Computed values

La2IrPt3As4 in P-4m2 by DFT (r2SCAN) => mean Bader atomic volume of lanthanum 20.9 Å^3, mean Bader atomic volume of iridium 21.2 Å^3, mean Bader atomic volume of platinum 21.3 Å^3, mean Bader atomic volume of arsenic 17.2 Å^3
hexagonal Fr2KAs in P63/mmc, no. 194 by r2SCAN+rVV10 => mean Bader atomic volume of francium 48.3 Å^3, mean Bader atomic volume of potassium 25.7 Å^3, mean Bader atomic volume of arsenic 57.1 Å^3